| Crystal | Symmetry | Case | Functional | Result | observed |
|---|---|---|---|---|---|
| hcp Tc | P63/mmc | (10-10) surface, 7.1 Å film | DFT (PBEsol) | density of states within about 0.2 eV of the Fermi level 1.106 states/eV per atom | - |
| MnP-type rhodium monogermanide(0 0 1) slab | - | 9.7 Å slab | DFT (PBE) | calculated band gap 0.00 eV | bulk RhGe (B31 (MnP type), Pnma): band gap = 0 eV (a metal, no gap) |